First-principles data

At the GGA-PBEsol level, Zn6Te5O (I222) shows a ΔHf of -0.35 eV per atom.

According to r²SCAN, ordered In0.5Al0.5S (C2/c) has a ΔHf of -0.97 eV per atom.